{"formula": "Ga3AlAs4", "sg": "P21, monoclinic", "case": "Cd_{Ga} (site 3 of 3), sublattice concentration 1/12", "xc": "HSE06 hybrid DFT", "calculated highest occupied to lowest unoccupied eigenvalue gap [eV]": 0.000}